First-principles data

## tetragonal Sc4BiTe2Se in I4/mmm
SCAN results
remark: doubtful: it includes the strain energy of another functional's geometry
energy of mixing ΔE_mix (reference states: Sc4BiTe3 and Sc4BiSe3, both in space group I4/mmm): 19.71 meV per atom

## orthorhombic CsRbHgSn in Amm2, neutral antisite Cs on the Rb sublattice (Cs_Rb), supercell size: 32 atoms, reference: pure elements
PBEsol results
E_form: -0.10 eV